[PET-OMat-S (machine-learned potential)] γ-ZrH, at 6 GPa (remark: without LO-TO splitting): top zone-centre optical mode = 1375 cm⁻¹